Computed values

monoclinic Ca2PtAs2 (C2/m, #12); PET-OMat-S (machine-learned potential) (remark: without LO-TO splitting); ω_max(Γ) 244 cm⁻¹
orthorhombic Cd4SSeTe2 (Amm2, #38), neutral F interstitial, simulation box of 32 atoms; HSE06; theoretical largest energy gap near the Fermi level 1.416 eV; theoretical HOMO-LUMO energy gap ΔEHL 0.000 eV
BaSrSbI (R3m), (11-20) surface, 4.9 Å film; LDA; EA 1.7 eV
tetragonal BaMgAg (100) surface (P4/nmm, #129), 9.4 Å thin film; HSE06 (remark: doubtful: it includes the strain energy of another functional's geometry); E_surf 0.5 J/m^2
monoclinic Hg2Zn3S3Te2 (Cm, #8); HSE06; average distance from S to its 4 nearest neighbors 2.472 Å
tetragonal YMnPdSi2 (I-4m2, #119); PBEsol; incompressibility 152 GPa
trigonal GaSF (P3m1, #156), isolated sheet, layer number N = 1; r2SCAN; theoretical min. direct gap 4.110 eV
GaAl2N3 (C2/m), (100) surface, 18.5 Å film; r2SCAN; E_surf 1.3 J/m^2
monoclinic HfSSe (P21/m, #11), isolated sheet, 2 layers thick; rev-vdW-DF2; fraction of incident light absorbed by the unsupported film at 589 nm 23.20 %; fraction of incident light absorbed by the unsupported film at 193 nm 25.82 %
monoclinic MgCdS2 (010) surface (Cm, #8), 6.1 Å thin film; LDA; ionization potential (IP) 6.0 eV
monoclinic Ga6PSb5 (Pm, #6), neutral vacancy on the Sb sublattice (site 1 of 5), simulation box of 24 atoms; LDA; density of electronic states g(E) within roughly 0.4 eV on either side of the Fermi level 0.297 states/eV per atom
trigonal Hf2PtS4Se2 (P3m1, #156); HSE06+D3(BJ); theoretical largest energy gap near the Fermi level 0.772 eV; theoretical HOMO-LUMO energy gap ΔEHL 0.772 eV
YScMn2CSi2 (Cm), (010) surface, 9.2 Å film; r2SCAN; E_surf 2.0 J/m^2
Zr4CoPt (P4/mcc), (110) surface, 9.1 Å film; EAM (force field); E_surf 1.6 J/m^2
rhombohedral Ca4Pt2Pd (R-3m, #166); PBEsol; density of electronic states g(E) within roughly 0.2 eV on either side of the Fermi level 0.297 states/eV per atom; arithmetic mean of the Voigt and Reuss shear moduli 26.18 GPa; isotropic Young's modulus in the Voigt–Reuss–Hill (VRH) scheme 68.31 GPa; elastic tensor component C11 92.04 GPa; elastic tensor component C12 44.21 GPa; elastic tensor component C13 41.29 GPa
orthorhombic AgCo2NiF8 (010) surface (Cmmm, #65), 10.2 Å thin film; r2SCAN (remark: not the ground state); ⟨dNN⟩ 1.995 Å; film thickness measured between the outermost atomic centers 9.186 Å; shortest interatomic distance 1.920 Å
Sr4Bi2O (P21/m), neutral Sr vacancy (site 2 of 3), 28-atom cell, from the pure elements; r2SCAN; E_f 3.6 eV
monoclinic Sc2Pd2Ge (C2/c, #15); PBEsol (remark: without LO-TO splitting); ω_max(Γ) 242 cm⁻¹
AsS2 (P21); LDA; theoretical largest energy gap near the Fermi level 1.090 eV; theoretical HOMO-LUMO energy gap ΔEHL 1.090 eV
trigonal SrPtPoO6 (11-20) surface (P312, #149), 10.8 Å thin film; rMS-RPBEl; EA 5.0 eV
tetragonal Mg4IrCu (P4/mmm, #123), neutral C interstitial, relative to the pure elements, supercell of 24 atoms; HSE06 (remark: doubtful: it includes the strain energy of another functional's geometry); E_f 1.9 eV
Sr5Al6 (P-6m2), neutral Sr vacancy (14-fold site), 33-atom cell; HSE06; density of electronic states g(E) within roughly 0.4 eV on either side of the Fermi level 0.546 states/eV per atom
In3GaN4 (I-42m); r2SCAN; incompressibility 151 GPa
L12 Ni3In, vanadium substituting for In, 1 out of 8; r2SCAN; density of electronic states g(E) within roughly 0.4 eV on either side of the Fermi level 0.717 states/eV per atom; near-EF spin polarization -45.37 %; total spin magnetic moment of the cell 5.437 Bohr magnetons; largest on-site spin moment 0.539 Bohr magnetons